DFT-LDA gives GeSSe in Pc, #7 an average distance from Ge to its 4 nearest neighbors of 2.293 angstrom.

PET-OMat-S (machine-learned potential) predicts that B2 FeRh in Pm-3m has a formation enthalpy of -0.03 eV/atom.